DFT results

* baddeleyite (zirconia), Al_Zr–Ge_Zr complex, charge -1, atom: Al with 6 O at 1.88 to 2.23 Å, part of the defect: r²SCAN ground-state partial charge on aluminum from Bader analysis 2.53 e